Simulation summary

Ba3 O9 Sn1 Zr2 (Cmmm, orthorhombic) | PBE+U (remark: doubtful) | hole effective mass mh* harmonically averaged over directions 1.176 m0